First-principles data

C₄H₆N₂Te₃ [P2₁/c, no. 14]
functional: HSE12
theoretical E_g: 2.5 eV

Te₃As₄ [R-3m, no. 166], uniaxially strained by +3% along [0001], zero transverse strain
functional: rev-vdW-DF2
remark: doubtful: the k-mesh, or the interpolation on it, may be too coarse
density of states N(E) averaged over approximately E_F ± 0.4 eV: 0.201 states/eV per atom